DFT results

crystal & symmetry & system & functional & remark & smallest-magnitude principal value of the ²⁷Al hyperfine tensor [MHz] & ²⁷Al principal hyperfine constant Aii (middle in magnitude) [MHz] & largest-magnitude principal value of the ²⁷Al hyperfine tensor [MHz] \\
\hline
alpha-alumina & R-3c & Ga_Al–Oᵢ center, charge +1, spin 1/2, about C1 symmetry, nucleus: Al with 6 O at 1.80 to 2.03 Å, 2.77 Å from the atom with the most spin & DFT-HSE06 & the isotropic part lacks core polarization & -0.16 & -0.36 & 3.57 \\
w-aluminum nitride & - & C_N–Li_Al center, charge 0, spin 1/2, about Cs symmetry, nucleus: Al with 3 N at 1.87 to 1.89 Å and 1 C at 2.21 Å, 2.21 Å from the atom with the most spin, mean of 2 alike & DFT-HSE06 & this charge is never the stable one; the isotropic part lacks core polarization & 13.6 & 14.5 & 42.2 \\